Simulation summary

a-InGaZnO4 cooled at a rate of 3 × 10¹² K/s, O atom (neighbours Ga at 1.86 Å (which has 4 O), Zn at 1.98 Å (5 O), Ga at 2.09 Å (6 O), In at 2.39 Å (3 O); 3.49 Å from the defect) at an O vacancy (charge 0; the missing O was bonded to 1 In, 1 Ga and 2 Zn; nearest metals In at 1.5 Å, Ga at 1.8 Å, Zn at 2.2 Å, Zn at 2.7 Å and Ga at 3.5 Å) by r²SCAN ΔSCF (remark: not checked against measurements; a learned potential made the glass; includes a lasting rearrangement of the glass) → core-level O 1s binding-energy shift (relative to its element's mean in the defect-free film) 0.13 eV